First-principles data

A top Al atom (originally bonded to 6 F) carrying 3 CH3 (the surface has 3 F fewer) on six-coordinate site of α-AlF3(01-12) (1.92 nm² cell) was studied in r2SCAN+rVV10, where its Al Bader charge equals 2.44 e, its total net charge on the ligands (Bader) equals -2.20 e, its outward displacement Δz of the aluminum atom equals 1.72 Å, its shortest bond distance from the Al atom to the surface equals 1.81 Å and its remaining surface coordination of the Al atom, ligands excluded equals 1.